DFT results

CsRbAu2Te2Se4 [C2], -0.5% uniaxial strain along [100] / HSE06 / calculated band gap 1.76 eV
η-Ti3N2 [No. 166] / mBEEF / calculated band gap 0.00 eV
MgBeCu2F8 [No. 2] / WC / net magnetization 0.17 μB/atom
Nb2MoCo [No. 123] / SevenNet-l3i5 (machine-learned potential) / atomic volume 16.1 Å^3/atom
CdSiN2 [No. 122], under 6 GPa pressure / PBEsol / calculated band gap 1.97 eV
MgS (magnesium sulphide) [No. 160] / PBEsol / calculated minimum vertical band gap 3.316 eV
MoNAs [No. 36] / vdW-DF3-opt2 / density of electronic states g(E) within roughly 0.2 eV on either side of the Fermi level 0.288 states/eV per atom
Ca4SrO5 [I4/m] / PET-MAD-S 1.6 (machine-learned potential) / elastic constant C44 68.71 GPa / Poisson's ratio (Hill) 0.207 / vL (polycrystal) 7.215 km s⁻¹ / transverse sound velocity vt of the polycrystalline aggregate 4.386 km s⁻¹ / Debye temperature (elastic) 591.3 K
CaTiNbIr2 [No. 119] / revTPSS / density of electronic states g(E) within roughly 0.2 eV on either side of the Fermi level 0.610 states/eV per atom
CaMgK2I6 [No. 6] / r2SCAN+rVV10 (remark: without LO-TO splitting) / highest phonon wavenumber at q = 0 (without LO–TO splitting) 228 cm⁻¹
In5GaAlAsSb6 [No. 8] / r2SCAN / mean bond length at the Ga site for 4-fold coordination 2.670 angstrom / mean bond length at the In site for 4-fold coordination 2.806 angstrom
La2Bi2O4SeS [No. 6] / r2SCAN+D4 / average high-frequency dielectric constant 6.206 / orientationally averaged refractive index in the long-wavelength limit 2.491
ZrNbN2 [No. 123], strained +1.12% in shear between [110] and [001] / optB88-vdW / density of electronic states g(E) within roughly 0.2 eV on either side of the Fermi level 0.462 states/eV per atom / mean Fermi speed 8.085 10⁵ m/s / energy relative to the unstrained structure 0.378 meV per atom / τ 1.037 GPa
cubic hafnium(IV) nitride, under uniaxial strain of +3% in the [110] direction / HISS (remark: without LO-TO splitting) / highest phonon wavenumber at q = 0 (without LO–TO splitting) 734 cm⁻¹
CoNi5 [No. 65] / PET-OMat-S (machine-learned potential) (remark: without LO-TO splitting) / highest phonon wavenumber at q = 0 (without LO–TO splitting) 283 cm⁻¹
Sn3Ge5 [No. 115], (110) biaxial strain, ε = -1.5% / PET-MAD-S 1.6 (machine-learned potential) (remark: without LO-TO splitting) / highest phonon wavenumber at q = 0 (without LO–TO splitting) 256 cm⁻¹